r²SCAN run on hafnium trihydride in P6₃/mmc finished: volume = 7.2 Å³/atom
PBEsol run on Ir₃Pd₃Pt₄H₂ in P-4m2, wavelength: 633, thickness: 10 finished: chroma C* = 3, share of sunlight that a flat surface absorbs = 20 %, transmittance of daylight through a film 10 nm thick = 18 %, width of the hyperbolic range of photon energy = 0.00 eV, contrast of the reflectance between polarisations at 633 nm = 4 points, mean absorption of a small sphere in water from 400 to 700 nm = 11.4 μm² per μm³
r2SCAN+D4 run on Y2GeBr2 in R-3m finished: volume = 29.1 Å³/atom
anisotropic Eliashberg theory in PBEsol run on TiTc in Pm-3m finished: superconducting temperature by anisotropic Eliashberg theory = 0.7 K
r²SCAN run on β-BaZn2As2 in I4/mmm finished: plasmonic quality −ε1/ε2 at 532 nm = 0.00, reflectance at 532 nm = 41 %, transmittance of daylight through a film 10 nm thick = 40 %, contrast of the reflectance between polarisations at 532 nm = 5 points
r²SCAN run on Ca₃(BH₄)₃As in P-43m finished: density = 1.91 g/cm³, energy above competing phases = -15 meV/atom, cohesive energy = 3.48 eV/atom
PBE run on TaCo in Pmma finished: formation energy = -0.15 eV/atom
r²SCAN run on CaMgCd in Pnma finished: share of sunlight that a flat surface absorbs = 23 %, plasmonic quality −ε1/ε2 at 350 nm = 1.22, reflectance at 350 nm = 59 %, transmittance of daylight through a film 10 nm thick = 40 %, contrast of the reflectance between polarisations at 350 nm = 17 points, ratio of the second-greatest to the greatest of the three principal plasma energies = 0.76
PBEsol run on SrPd₂P₂ in P4/mmm finished: phonon-limited resistivity at 300 K along the best direction = 25.65 μΩ cm, ratio of the highest to the lowest resistivity by direction = 1.18, resistivity at 300 K of a square wire 8 nm wide = 50.2 μΩ cm
r²SCAN run on rock-salt lutetium monosulfide in Fm-3m finished: net magnetic moment = 0.00 μB/atom
HSE06 run on K2CaAs2 in Immm finished: theoretical least direct gap = 0.63 eV
r2SCAN with the coupling to phonons run on SrSn₃As₄ in R-3m finished: Sommerfeld coefficient γ in r2SCAN = 4.91 mJ/(mol K²)
AMSET in r2SCAN run on potassium magnesium hydride in Pm-3m, temperature: 300, carriers: holes, doping: 19 finished: mobility of holes at 300 K by AMSET = 291 cm²/(V s), Seebeck coefficient with 10¹⁹ holes per cm³ at 300 K by AMSET = 360 μV/K, peak power factor with holes at 300 K by AMSET = 25.0 μW/(cm K²)
r2SCAN+rVV10 run on NbSe₂Br₂ in P-1 finished: hole mass in the heaviest direction = 6.51 mₑ, holes' distance to the next band at their edge = 1.12 eV, electrons' least distance to the next band, among the states near their edge = 0.59 eV, holes' least distance to the next band, among the states near their edge = 0.78 eV, electron mass in the lightest direction within the layers = 0.62 mₑ, ratio of the heaviest to the lightest electron mass within the layers = 4.4
r²SCAN run on lithium persulfide in P4₂/mnm finished: density = 1.67 g/cm³, energy above competing phases = 50 meV/atom, cohesive energy = 3.35 eV/atom
r²SCAN run on PtBe in P2₁3 finished: net magnetic moment = 0.00 μB/atom